BaPd$_{2}$Bi$_{2}$ (P4/mmm) by r2SCAN → formation energy from the elements -0.57 eV per atom